DFT results

We ran GGA-PBEsol on Ge$_{3}$Sb$_{2}$SeS$_{2}$Te$_{3}$ [Cm, #8] (remark: doubtful: the cell and its end members may not have kept one structure) and found that its energy of mixing from Ge3Sb2Se3Te3 and Ge3Sb2S3Te3 in the Cm structure is -0.220 meV/atom.